First-principles data

PBE gives Pt3PdGeSi3 (Pm) (remark: doubtful: it includes the strain energy of another functional's geometry) a heat of formation of -0.58 eV atom⁻¹.
revPBE predicts that RePdAgIn (F-43m) has a heat of formation of 0.52 eV atom⁻¹.
PBE+D3 gives ordered In0.5Ga0.5Sb (Cm) (P1 configuration) (remark: doubtful: it includes the strain energy of another functional's geometry) a heat of formation of -0.13 eV atom⁻¹.
PBEsol predicts that RuCo2NiSi8 (P2/m) has a heat of formation of -0.50 eV atom⁻¹.
PBEsol gives Na2Mg2CS (P4mm) a heat of formation of -0.22 eV atom⁻¹.
PBE gives ordered GeSe0.5Te0.5 (R-3m) a heat of formation of -0.13 eV atom⁻¹.
PET-OMat-S+D3(BJ) (machine-learned potential) gives ordered Al0.2Ga0.8As (I-4) a heat of formation of -0.31 eV atom⁻¹.
r2SCAN gives Li2VNbO6 (R-3) (remark: doubtful: it includes the strain energy of another functional's geometry) a heat of formation of -2.53 eV atom⁻¹.